First-principles data

Calculations on the intermediate in the aqueous cleavage of the B-O bond of [B(OH)F2-OSiH3]⁻ (a cluster model of borosilicate glass) by water (3 further explicit waters, in pure water, dissociative path; at this point: with the bond broken and nothing in its place) with ωB97M-V/SMD//B3LYP-D4 yield an intrinsic atomic orbital charge on the central B of 1.11 e and an intrinsic atomic orbital charge on the leaving O of -1.01 e.